First-principles data

Formula	Symmetry	System	Functional	Remark	Result
the reaction Ni(CH2CHCH2)(Cp)* → Ni(CH2CHCH)(Cp)* + H* on Ni-terminated δ-Ni2Si(100) (axes b < a < c) precovered with 5.7 CH3 per nm²	-	1.05 nm² cell	harmonic transition-state theory on optB88-vdW//rev-vdW-DF2	the same calculation in rev-vdW-DF2 missed its lab check on clean surfaces' barriers; the layer rearranges into a higher form than its reference, and a lower one may exist; may be too fast, as any rise to the separated fragments isn't counted	log10 of the forward rate constant in s⁻¹ (200 °C) 3.4; log10 of the forward rate constant in s⁻¹ (300 °C) 5.0; log10 of the forward rate constant in s⁻¹ (400 °C) 6.1; log10 of the reaction probability per collision from the gas (300 °C, if the layer doesn't block it) -5.3
otherwise clean InP(111)A with the 2×2 reconstruction	-	reaction H2(g) + CH3* → H* + CH4(g) (exchange with a surface group; the molecule's H atom bonds to the surface group's C atom, and the rest of the molecule stays on the surface) at a surface In atom, H on an adjacent P, 1.80 nm² surface cell	HSE06-D3(BJ)//r2SCAN+rVV10	not checked against measurements	activation barrier (from the adsorbed state) 1.29 eV; transition-state energy (relative to the separated reactants) 1.21 eV; reverse barrier (from the adsorbed products) 1.84 eV; overall barrier (largest rise from any state to a later one, desorption included) 1.29 eV
polar orthorhombic (Pca21) HfO2 with Nd on 6.25% of the cation sites and compensating vacancies on 1.56% of the O sites	-	clamped to the polar phase's (001) plane at -2% biaxial strain, in its own lowest orientation, one quasi-random Hf30Nd2O63 cell	HSE06 on r2SCAN+rVV10 geometries	not checked against measurements; 4f levels left out	computed band gap (counting any defect levels) 5.00 eV
H-Si(111) surface	-	reaction GeH3SiH3(g) + H* → SiH3* + GeH4(g) (exchange with a surface group; the molecule's Si atom gives one of its own H atoms to the leaving group, and takes the surface's) at a surface Si atom, 1.15 nm² supercell	HSE06-D3(BJ)//r2SCAN+rVV10	its k-points omit Γ, so the gap may be too wide	computed gap of the thin slab with its surface states (before the step) 1.68 eV; highest occupied level of the slab (before the step, relative to vacuum) -5.24 eV; lowest unoccupied level of the slab (before the step, relative to vacuum) -3.56 eV; computed gap of the thin slab with its surface states (at the transition state) 1.68 eV; computed gap of the thin slab with its surface states (after the step, with any gaseous product gone) 1.68 eV; highest occupied level of the slab (after the step, with any gaseous product gone, relative to vacuum) -5.23 eV
aqueous cleavage of the Si-Si bond of SiH2(NH2)-SiH3 (a cluster model of silicon-rich nitride) by F⁻	-	associative pathway, 3 additional explicit waters, etchant concentration 1 mol/L	DLPNO-CCSD(T)/CBS//B3LYP-D4 plus ωB97M-V/SMD solvation	this method missed its lab check	Gibbs energy of the third intermediate relative to the separated reactants (adduct, 25 °C) 29.6 kJ/mol; Gibbs energy of the fourth transition state relative to the separated reactants (Si-Si breaks, 25 °C) 51.9 kJ/mol; Gibbs energy of the fourth intermediate relative to the separated reactants (with the bond broken and a new group on the center, 25 °C) 8.2 kJ/mol; Gibbs energy of the fifth transition state relative to the separated reactants (H transfer, 25 °C) 18.9 kJ/mol; Gibbs energy of the product complex relative to the separated reactants (25 °C) -73.7 kJ/mol
B-for-Ta substitution in amorphous Cu50Ta50	-	sample mean, one value per site	RPBE on r2SCAN geometries	not checked against measurements; a learned potential made the glass; some hops don't start from their lowest state; some hops differ from the host atom's; only 1 site gave a value; sites were chosen for an easy hop of the host's atom	binding energy to a neighbouring Ta vacancy (positive if they attract) -0.55 eV
interstitial O near SiO2 on Si-strained Si0.75Ge0.25(001)	-	0.8 Å into the Si0.75Ge0.25 from interface 2, bonded to 2 Si at charge 0, bonded to 2 Si at charge -2, Fermi level at the VBM of Si0.75Ge0.25, against O2 molecules	DFT-r2SCAN	one site in one model; its rebonding leaves an atom further out short of a bond; not checked against measurements	formation energy (charge -1) -0.11 eV; formation energy (charge -2) -0.04 eV
an extra N atom in amorphous Ta50C25N25	-	in one cell, at the most stable site, with nearby atoms Ta 2.00, Ta 2.11, Ta 2.24, Ta 2.35, Ta 2.37 Å away, without zero-point energy	DFT-r2SCAN	not checked against measurements; a most stable site has a host atom moved to another place, and a lower one may have been missed; a learned potential made the glass	solution energy at the most stable site (per atom, from N2 gas) -1.79 eV
amorphous 1:3:2 indium-gallium-zinc oxide	-	Ga atom (bonded to 5 O; 3.72 Å from the defect) at an O vacancy (charge 0; the missing O was bonded to 2 Ga and 2 Zn; nearest metals Zn at 1.5 Å, Ga at 1.5 Å, Zn at 2.3 Å, Ga at 2.3 Å and Ga at 3.5 Å)	HSE06 on r2SCAN geometries	such values missed their lab check; a learned potential made the glass	quadrupole coupling C_Q of ⁷¹Ga -17.3 MHz
the aqueous cleavage of the Si-N bond of SiF3-NHCH3 (a cluster model of SiCN) by HF2⁻	-	3 further explicit waters, etchant at 1 mol/L, associative path	ωB97M-V/SMD//B3LYP-D4	this method missed its lab check	electronic energy of the reactant complex relative to the separated reactants -27.7 kJ/mol; electronic energy of the first intermediate relative to the separated reactants (adduct) -87.5 kJ/mol; electronic energy of the second transition state relative to the separated reactants (2 H transfers) -69.4 kJ/mol; electronic energy of the second intermediate relative to the separated reactants (adduct) -122.7 kJ/mol; electronic energy of the third transition state relative to the separated reactants (Si-F forms) -107.2 kJ/mol; electronic energy of the third intermediate relative to the separated reactants (adduct) -200.1 kJ/mol
amorphous 2:1:1 indium-gallium-zinc oxide	-	O atom (bonded to 1 In, 1 Ga and 2 Zn; 3.59 Å from the defect) at an O vacancy (charge 0; the missing O was bonded to 1 In and 2 Ga; nearest metals Ga at 1.1 Å, Ga at 1.7 Å, In at 2.6 Å, In at 3.0 Å and Zn at 3.3 Å)	DFT-r2SCAN	not checked against measurements; a learned potential made the glass; with the core hole its sign may differ	initial-state O 1s binding-energy shift (relative to its element's mean in the defect-free film) 0.48 eV; initial-state O 1s binding-energy shift (relative to the same atom without the defect) 0.29 eV
a-In-Zn-O (cation ratio In:Zn = 5:1)	-	O atom (bonded to 3 In and 1 Zn at 2.00 to 2.22 Å), no defects, quench #7	HSE06 on r2SCAN geometries	such values missed their lab check; a learned potential made the glass	quadrupole coupling C_Q of ¹⁷O 1.54 MHz
cyclo[C(CHCH3)CHCHCHCH] adsorbed on Ru/Si-terminated CsCl-type RuSi(110) precovered with 12.3 Si per nm²	-	surface cell area 0.97 nm²	r2SCAN+rVV10//rev-vdW-DF2	the same calculation in rev-vdW-DF2 missed its lab check on clean surfaces; the clean surface was searched harder than the layer	change in adsorption energy from the clean surface (positive if weaker) 0.05 eV
cubic AlAs (aluminum arsenide)	F-43m, cubic	uniaxial tension along [100] superimposed on a constant hydrostatic pressure of 8 GPa, other stress components relaxed, stress and strain relative to the hydrostatic state	DFT-r2SCAN	-	transverse strain (perpendicular to the load and to [010], at 1% tensile strain) -0.4 %; transverse strain (perpendicular to the load and to [010], at 2.5% tensile strain) -0.9 %; transverse strain (perpendicular to the load and to [010], at 5% tensile strain) -1.8 %; transverse strain (perpendicular to the load and to [010], at 7.5% tensile strain) -2.6 %; transverse strain (perpendicular to the load and to [010], at 10% tensile strain) -3.3 %; transverse strain (perpendicular to the load and to [010], at 12.5% tensile strain) -4.0 %
gas-phase ligand exchange between PtF6 and SiH2Cl2 to form PtHF5 and SiHCl2F	-	-	ωB97X-D3(BJ)	a species has a lower, rearranged form	reaction entropy at 298 K and 1 bar 44.8 J/(mol K); zero-point contribution to the reaction enthalpy -1.4 kJ/mol
Cl-doped Σ9 (221)[1-10] symmetric tilt grain boundary in bcc W	-	solute on the W site 1.3 Å away from the interface plane, boundary area of 0.90 nm² per solute atom	DFT-r2SCAN	this method missed its lab check; the solute relaxes over 1 Å off that site	segregation energy from a substitutional site in bulk W (negative if bound) -3.01 eV
α-cristobalite SiO2(101) with 4.9 single silanols per nm²	-	N atom (in C6H17N3Zr; bonded to 2 C and Zr; N-C 1.35 to 1.46 Å, N-Zr 2.10 Å) of the adsorbed product of the step O-Zr(NMe2)3* + H → O-Zr(NMe2)2(NMeCH2)* + H2 (earlier: Zr(NMe2)4 binds at O-H and loses NMe2 as HNMe2), coverage 0.61 per nm²	r2SCAN+rVV10	the product may have lower forms	height above the adsorbate-free surface's top heavy atom 2.5 Å
α-quartz GeO2	P3121	Be on Ge's site	r2SCAN with HSE06 band edges	a further charge may be stable	highest stable charge 3 e; lowest stable charge -2 e
amorphous-phase As2Se3	-	reaction As-Se + H2 → As-H + H-Se of one molecule with one As-Se bond, at one 2.46 Å bond picked as typical, with the attacked As bonded to 3 Se, and the leaving Se to 1 Se and 1 As at an angle of 108° to the bond, in the product	r2SCAN+rVV10	a learned potential made the glass	Bader charge of the attacked As 0.62 e; Bader charge of the leaving Se 0.07 e; Bader charge of the molecule's attacking H -0.21 e; Bader charge of the transferred H -0.04 e
amorphous phase of InGaZnO4 (3 K/ps quench)	-	O atom (bonded to 1 In and 3 Zn; 3.94 Å from the defect) at interstitial H (charge -1; as H on metal; nearest metals Ga at 1.8 Å, In at 1.9 Å, Ga at 2.6 Å, In at 2.8 Å and Zn at 3.5 Å)	HSE06 on r2SCAN geometries	such values missed their lab check; a learned potential made the glass; usually not the lowest form at this charge; includes a lasting rearrangement of the glass; the sign means little, as η is near 1	quadrupole coupling C_Q of ¹⁷O -2.53 MHz
AlH(CH3)2* → AlH(CH3)* + CH3* on Al/Ni-terminated NiAl(110) with 22.4 Ni/nm² preadsorbed	-	surface cell area 0.94 nm²	RPBE//rev-vdW-DF2	the surface itself rearranges; the program warned about an electronic state; the layer rearranges into a higher form than its reference, and a lower one may exist; an adsorbed state may be short-lived; it may split as it lands	activation barrier from the adsorbed reactant 0.87 eV
Si adatom on Ir(100)	-	-	r2SCAN+rVV10	not checked against measurements	adsorption energy from the free atom (negative if bound) -7.297 eV
Ge(110) with a single hydrogen atom chemisorbed on each first-layer germanium atom	-	etch step (*Ge)(*GeH)2Ge(CH3) + H2O(g) → (*Ge)(*GeH)Ge(CH3)(OH) + *GeH2 (H2O breaking the Ge-Ge chain bond), 1.36 nm² surface cell	r2SCAN+rVV10	-	length of the new Ge-O bond in the product 1.80 Å; length of the new Ge-H bond in the product 1.53 Å
a-In-Zn-O (cation ratio In:Zn = 1:2)	-	O atom (bonded to 1 In and 3 Zn; to 5 Zn without the defect; 3.77 Å from the defect) at interstitial H (charge -1; as a hydroxyl; nearest metals Zn at 2.5 Å, Zn at 2.5 Å, In at 2.7 Å, In at 2.9 Å and Zn at 3.0 Å)	HSE06 on r2SCAN geometries	such values missed their lab check; a learned potential made the glass; it may ionize in a larger cell; metals trap two of the electrons, and in HSE06 such forms are almost never as stable as charge +1; includes a lasting rearrangement of the glass	quadrupole coupling C_Q of ¹⁷O 2.18 MHz
monoclinic ZrO2	P21/c	vanadium (V, which isn't a vacancy) on Zr's site, net spin 1 μB at charge +2 and 0 μB at charge +1	DFT-HSE06	the same atoms are lower as another defect; the host also self-traps holes; from an extrapolated curve; such barriers missed their lab check, and real ones can be far lower	Marcus capture barrier (hole capture at charge +1) 0.12 eV
formation of PtH(CH3O)(CH3)2(CO) from Pt(CH3)2(CO) and CH3OH by gas-phase oxidative addition	-	-	PBE0-D3(BJ)//ωB97X-D3(BJ)	the same calculation in ωB97M-V missed its lab check on activation energies	activation enthalpy at 298 K (from separated reactants, singlet path) 102.2 kJ/mol
a-In-Ga-O (cation ratio In:Ga = 2:1)	-	In atom (bonded to 5 O; 2.69 Å from the defect) at an O vacancy holding two H (charge +2; as one H on metal and a hydroxyl; the missing O was bonded to 4 In; nearest metals In at 2.1 Å, In at 2.2 Å, In at 2.5 Å, In at 2.6 Å and Ga at 3.6 Å)	DFT-r2SCAN	such values missed their lab check, which had only other elements; a learned potential made the glass	quadrupole coupling C_Q of ¹¹⁵In -166 MHz; field-gradient asymmetry η 0.41
GaN (gallium nitride)	-	Mg substitutional on Ga adjacent to F in an interstitial position, charge -1, spin 1/2, about Cs symmetry, nucleus: Ga with 4 N at 1.94 to 1.95 Å, 4.15 Å from the atom with the most spin, mean of 2 alike	PBEsol on HSE06 geometries	the isotropic part lacks core polarization	isotropic ⁶⁹Ga hyperfine coupling a -2.43 MHz; axial ⁶⁹Ga hyperfine coupling b (A∥ = a + 2b) 2.23 MHz
fragmentation of adsorbed Si2Cl6 into adsorbed SiCl2SiCl3 and one chlorine adatom on the Si-terminated (111) face of C54 TiSi2 precovered with fluorine at an areal density of 13.2 atoms/nm²	-	surface cell area 1.36 nm²	rev-vdW-DF2	this method missed its lab check on clean surfaces' barriers; the layer has a lower arrangement that the search missed; the surface itself rearranges; counts from the reactant's rearranged layer; the top may be too high, as its layer is in a higher form than the reactant's; the search may have missed a lower arrangement of the layer; may include a further rebuilding of the surface; the layer is metastable; the barrier may be too low, as DFT didn't follow the whole path	energy of the transition state relative to the gas-phase reactant 0.86 eV
amorphous In-Ga oxide (In:Ga = 1:5)	-	O atom (bonded to 1 In and 2 Ga; 2.62 Å from the defect) at an O vacancy holding two H (charge 0; as two H on metals; the missing O was bonded to 1 In and 2 Ga; nearest metals Ga at 1.6 Å, Ga at 2.1 Å, In at 2.4 Å, Ga at 3.2 Å and Ga at 3.6 Å)	HSE06 on r2SCAN geometries	such values missed their lab check; a learned potential made the glass	quadrupole coupling C_Q of ¹⁷O 4.89 MHz
O vacancy in amorphous In–Ga–Zn–O with a cation ratio In:Ga:Zn of 1:1:2	-	-	HISS	a learned potential made the glass; not checked against measurements	standard deviation over sites of the lowest single-hop barrier (charge +2, the vacancy moves) 0.35 eV
SiO2 on 4H-SiC(1-100)	-	Si atom (bonded to 4 O at 1.59 to 1.65 Å; 3.3 Å from the defect's centre; 2.0 Å into the amorphous SiO2 from the interface) at a Si dangling bond (backed by three C) (charge 0; spin moment 1 μB; 0.4 Å into the 4H-SiC from the interface) in a stack	r2SCAN ΔSCF on HSE06 geometries	atoms' shifts narrowly missed their lab check; one small model of the interface; the mean of any spin-split line; the frozen core made Si's shifts 12% too large in test molecules; includes this model's interface dipole	core-level Si 2p binding-energy shift (relative to the mean line inside the 4H-SiC without the defect) 2.00 eV